DFT results

Within HSEsol, Cu8CdBe15Ga8Te32 (space group P-4) is found to have a formation energy per atom of -0.4 eV atom⁻¹.
Within r2SCAN, a (110)-oriented Fe5Al8 surface (space group No. 217) (remark: on (110), N next to Al, H to Fe) is found to have a dissociation barrier of adsorbed NH3 (r2SCAN) of 1.15 eV, a dissociative adsorption barrier of gas-phase NH3 (r2SCAN) of 0.40 eV, a r2SCAN final-state (FS) energy of NH3 split into neighbouring adsorbates of -1.23 eV and a transition-state (TS) energy for NH3 splitting at the r2SCAN level of 0.397 eV.
Ag3Sc(PO4)2 (space group No. 12) was studied in r²SCAN+rVV10, averaged at 300 K, where its avg. m_h* equals 5.37 m0.
Ca2HfO4 (space group No. 55) was studied in r2SCAN, where its conduction-band effective mass equals 0.72 m0.